Calculated properties

When CH3OH on Ru(10-15) in the presence of preadsorbed EtCp (1.8 ligands/nm²) (in-plane cell area 1.69 nm²) is calculated with r²SCAN+rVV10//rev-vdW-DF2 (remark: the same calculation in rev-vdW-DF2 missed its lab check on clean surfaces), the adsorption energy E_ads (negative = bound) is -0.90 eV.
We ran r²SCAN+rVV10 on Ru(EtCp)2 adsorbed on aminated monoclinic HfO2(001), with 3.8 bridging NH2 and 3.8 bridging OH per nm² (non-dissociative adsorption, θ = 0.95 nm⁻²) (remark: not checked against measurements; the surface is metastable, as it has a lower form) and found that its adsorption energy (negative if bound) is -0.95 eV.
When CH3CH(CH3)OH adsorbed on Ir(111) precovered with hexafluoroacetylacetonate at 1.9 per nm² (1.61 nm² cell, hfac: hexafluoroacetylacetonate) is calculated with RPBE//rev-vdW-DF2 (remark: the same calculation in rev-vdW-DF2 missed its lab check on clean surfaces), the adsorption energy E_ads (negative = bound) is 0.73 eV.